| formula | system | functional | remark | core-level Se 3d binding-energy shift (relative to the perfect crystal) [eV] | initial-state part of the Se 3d shift (relative to the perfect crystal) [eV] | final-state (screening) part of the Se 3d shift (relative to the perfect crystal) [eV] |
|---|---|---|---|---|---|---|
| 2H-tungsten(IV) selenide | P substituting for Se complexed with a Se vacancy, 2H polytype, at the measured lattice, charge -1, atom: Se with 3 W at 2.49 to 2.51 Å, 3.5 Å from the defect | r²SCAN ΔSCF | such values missed their lab check, which had only other elements | -0.49 | -0.50 | 0.01 |